Formula  Case  Method  Remark  log10 uptake rate on Mo(110) minus log10 uptake rate on SiO2 at 150 °C
bare Mo(110) versus amorphous SiO2 with 4.1 OH per nm²  initial uptake of tricarbonyl(trimethylenemethane)ruthenium after the inhibitor aniline (100 Pa; a layer with a one-molecule gap in each cell wherever it stays), precursor at 10 Pa  transition-state theory on r²SCAN+rVV10 (no better than guessing on published processes)  this method missed its lab check on sticking probabilities; first steps on ideal surfaces, not a film's selectivity; one patch of a glass that a learned potential made; the reference surface relaxed to a lower form; the slab has a lower form; this approach missed its lab check on selectivity; uptake on Mo(110) may be too high  7.6